DFT results

formula & symmetry & functional & remark & energy of mixing ΔE_mix (reference states: SrSnO3 and BaSnO3, both in space group I4/mcm) [meV per atom] \\
\hline
BaSr3Sn4O12 & No. 111 & PW91 & doubtful: it includes the strain energy of another functional's geometry & 4.966 \\